bare RuAl(110), surface Al atom (bonded to 6 Ru and 3 Al, and to Cl of the adsorbate; level with the adsorbate-free surface's top heavy atom) beside reacted HfCl4 (split into Cl3Hf (on Al and Ru) and Cl (on Al and Ru)), coverage 1.00 per nm² by r²SCAN+rVV10 (remark: other products may be lower) -> distance from Al to its nearest bonded Ru neighbour 2.53 Å, length of the longest aluminum–ruthenium bond 2.70 Å, shortest Al–Al bond length 2.88 Å, upper end of the Al–Al bond-length range 2.99 Å, Al–Cl(ads) bond length 2.40 Å
cubic Ag [Fm-3m], substitutional tin dopant by RPBE + defect scattering theory -> dilute-limit defect resistivity per at.% 4.42 μΩ cm per at.%
wurtzite ZnO(0001) with a bridging hydroxyl coverage of 5.6 OH/nm², reaction O-H* + Ga(NMe2)3 → O-Ga(NMe2)2* + HNMe2 (first ligand exchange), surface cell area 1.08 nm² by rev-vdW-DF2//r²SCAN+rVV10 (remark: not checked against measurements; the polar slab has an unscreened field) -> E_ads of the unreacted molecule (negative = bound) -2.25 eV, reaction energy after desorption of the gaseous product, relative to the separated reactants -1.95 eV, best-site reaction energy including product desorption, from separated reactants to separated products (best of the sites found) -2.04 eV, reaction energy to the adsorbed product state, referenced to the separated reactants, before desorption -2.75 eV, energy needed to release the adsorbed product into the gas phase 0.80 eV
loss of one H atom from adsorbed SiH₄ to the Co/Si-terminated CoSi(100) surface, leaving SiH₃* and H* by rev-vdW-DF2 (remark: not checked against measurements) -> reaction energy at infinite separation of the adsorbed species -0.36 eV